{"formula": "Fe₂Ni₉Pb", "sg": "P4/mmm, #123", "xc": "DFT-PBEsol", "lowest optical phonon at the zone centre (negative if imaginary) [cm⁻¹]": 79.75}
{"formula": "PtNiAg₂Al₆", "sg": "Amm2, #38", "xc": "PET-OMat-S (machine-learned potential)", "lowest optical phonon at the zone centre (negative if imaginary) [cm⁻¹]": -81.04}
{"formula": "Ta₅Rh", "sg": "Cmmm, #65", "xc": "hybrid DFT (HSE06)", "lowest optical phonon at the zone centre (negative if imaginary) [cm⁻¹]": 102.5}
{"formula": "TiNbSn₂As₂", "sg": "P4mm, #99", "xc": "DFT-PBEsol", "lowest optical phonon at the zone centre (negative if imaginary) [cm⁻¹]": 48.63}